formula & symmetry & method & highest plasma frequency of any direction [eV] & difference between the highest and the lowest plasma frequency [eV] \\
\hline
SrTl5PbH & P4/nmm & r²SCAN+rVV10 & 6.07 & 5.00 \\
Rb2BaAu3Sb3 & P63/mcm & r²SCAN+rVV10 & 4.30 & 3.84 \\